Simulation summary

## Au4BaSr (P6/mmm)
PBEsol results
c-axis resistivity–mean free path product: 38.70 10⁻¹⁶ Ω m²

## LaSnY2 (P4/mmm)
r²SCAN results
c-axis resistivity–mean free path product: 20.81 10⁻¹⁶ Ω m²